[PET-OMAD-S+D3(BJ) (machine-learned potential)] Na₂RbKS₂ (P4mm): B0 = 28 GPa
[PET-MAD-S 1.6 (machine-learned potential)] Zn₄PtAu₂ (R3̄m): B0 = 101 GPa